DFT results

Within HSE, ZrMgO3 in R-3 is found to have a calculated smallest direct band-gap energy E_g,dir of 6.25 eV.
EuB2O4 in Pccn was studied in HSE, where its calculated smallest direct band-gap energy E_g,dir equals 3.20 eV, its calculated band gap with SOC equals 3.02 eV, its ρ_calc equals 4.89 g/cc and its formation energy ΔE_cp relative to the most competing phases equals 6 meV/atom. When EuB2O4 (Pbcn) is measured, the density is 4.61 g/cm³.
Th2N2Po in I4/mmm was studied in HSE, where its calculated smallest direct band-gap energy E_g,dir equals 2.07 eV and its calculated band gap with SOC equals 1.21 eV.
CoSnTe in Pbca was studied in r²SCAN, where its calculated smallest direct band-gap energy E_g,dir equals 0.07 eV.
Sr2Mg2As2Se in R-3m was studied in HSE, where its calculated smallest direct band-gap energy E_g,dir equals 2.61 eV and its calculated band gap with SOC equals 1.99 eV.
Within HSE, K4SeS in P4/mmm is found to have a calculated smallest direct band-gap energy E_g,dir of 3.09 eV, a calculated band gap with SOC of 3.00 eV, a ρ_calc of 2.05 g/cc and a formation energy ΔE_cp relative to the most competing phases of 3 meV/atom.
Within HSE, YGd2KO4I2 in P4/mmm is found to have a calculated smallest direct band-gap energy E_g,dir of 3.38 eV and a calculated band gap with SOC of 3.38 eV.
Within HSE, CdBe6H12 in R-3 is found to have a calculated smallest direct band-gap energy E_g,dir of 3.43 eV.
Within HSE, Ga6Ba4O13 in I-43m is found to have a calculated smallest direct band-gap energy E_g,dir of 4.03 eV.
Within HSE, Cs2LiPO4 in Pnma is found to have a calculated smallest direct band-gap energy E_g,dir of 6.04 eV.
Within HSEsol, Ag8HgCdIn7AsTe7S7 in P1 (no spin) is found to have a calculated smallest direct band-gap energy E_g,dir of 1.19 eV and a ρ_calc of 5.81 g/cc.
ZnBaSiO4 in P63 was studied in HSE, where its calculated smallest direct band-gap energy E_g,dir equals 5.51 eV and its calculated band gap with SOC equals 5.46 eV.
Within HSE, BaBeH4 in Pnma is found to have a calculated smallest direct band-gap energy E_g,dir of 4.75 eV.
Within HSE, Cs2NaTaTe4 in C2/c is found to have a calculated smallest direct band-gap energy E_g,dir of 2.23 eV.
Cs3LiAg2TeS2 in P21/m was studied in HSE06+D3, where its calculated smallest direct band-gap energy E_g,dir equals 2.19 eV, its calculated band gap with SOC equals 2.09 eV, its ρ_calc equals 5.42 g/cc and its formation energy ΔE_cp relative to the most competing phases equals 21 meV/atom.
Within HSE, SrSc2O4 in Cmcm is found to have a calculated smallest direct band-gap energy E_g,dir of 4.60 eV, a ρ_calc of 4.57 g/cc and a formation energy ΔE_cp relative to the most competing phases of 33 meV/atom. Experimentally, SrSc2O4 (Pnma) has a density of 4.59 g/cm³.